DFT results

Calculations on the etch step (*O)2SiF2 + HCl(g) → (*O)SiClF2 + *OH (HCl breaking the Si-O back bond) on OH-terminated α-quartz SiO2(0001) (9.7 geminal silanols/nm²) (periodic surface cell, 1.44 nm² in area) with r2SCAN+rVV10 (remark: the saddle covers only a later part of the step) yield a Si-Cl separation at the saddle point (bond formed in the reaction) of 2.22 angstrom, an O-H separation at the saddle point (bond formed in the reaction) of 0.99 angstrom, a r(Cl-H) at the TS, bond broken of 2.47 angstrom, a r(Si-O) at the TS, bond broken of 1.86 angstrom and a lower bound on the imaginary frequency of the transition state of 50 cm^-1.